Simulation summary

When substitutional C on an O site near the amorphous HfO2/amorphous InGaZn4O7 interface (in the amorphous InGaZn4O7, 3.7 Å away from interface 1) is calculated with HSE06 (remark: one site in one model; one charge is only metastable; includes a wider rearrangement of the stack; an unsure charge correction; this method missed its lab check), the (+5/+4) charge transition level above the a-InGaZn4O7 VBM is -1.83 eV.